First-principles data

With MS-B86bl, we obtain for CB4Cl6O (R3m) (at 1 GPa) a theoretical E_g of 4.46 eV.

Calculations on C6H6N2O2Te (P-1) (-2% equibiaxial strain in (001)) with HSE06+D3(BJ) yield an electron effective mass m* of 2.41 m₀.

Calculations on Ti2C (P-3m1) with PBEsol+DMFT yield a largest persistent d-electron local moment in the paramagnet of 0.110 μ_B, a maximum equal-time d-shell moment of 1.562 μ_B and a quasiparticle mass enhancement of 1.132.

Calculations on InZnAu2La (P4/nmm) with r²SCAN yield a formation energy of -0.63 eV/atom.